{"compound": "Ti-Ta-W compound TiTa2W8", "space_group": "No. 12", "method": "r2SCAN", "W–W nearest-neighbor distance [Å]": 2.72, "dNN(Ti–W) [Å]": 2.74, "dNN(Ta–W) [Å]": 2.76}